We ran DFT (PBE) on NaInSnO₄ (Pmc2₁, orthorhombic) and found that its electron band mass is 0.23 m0.
We ran DFT (r2SCAN) on CdZnSi₂O₆ (R3, rhombohedral) (+1.5% isotropic strain within the (0001) plane) and found that its electron band mass is 0.33 m0.
We ran r2SCAN+D3(BJ) on LaLuAl2O6 (I-42m) and found that its electron band mass is 0.71 m0.
We ran DFT (PBEsol) on LiBS₂ (P3m1, trigonal) (uniaxially strained by +1% along [0001]) and found that its electron band mass is 0.39 m0.
We ran DFT (PBEsol) on Ga₂PAs (P3m1, trigonal) ([112̄0]–[11̄00] shear strain: +1.5%) and found that its electron band mass is 0.15 m0.
We ran GLLB-SC on Cd₆SSe₂Te₃ (Cm, monoclinic) and found that its electron band mass is 0.09 m0.
When MgZnSSe (P3m1, trigonal) (+1% isotropic strain within the (0001) plane) is calculated with DFT (PBE), the electron band mass is 0.20 m0.
We ran DFT (PBE) on Na₂AlBZrO₆ (R3m, rhombohedral) and found that its electron band mass is 0.49 m0.
When Cu₂InAlO₄ (P6̄m2, hexagonal) is calculated with PBE+D3 (remark: doubtful: the differences between the cells may be largely numerical noise or rounding), the electron band mass is 0.60 m0.
We ran GLLB-SC on orthorhombic SiSe₂ and found that its electron band mass is 0.71 m0.
When Cd₃In₂SiO₈ (Cm, monoclinic) (-2% isotropic strain within the (100) plane) is calculated with DFT (PBE), the electron band mass is 0.17 m0.
We ran DFT-LDA on AlP (R3̄m, rhombohedral) (at the lattice parameters of GaP) and found that its electron band mass is 0.22 m0.